Simulation summary

According to PBEsol, Mo3AlC2 MAX phase has an incompressibility of 233 GPa.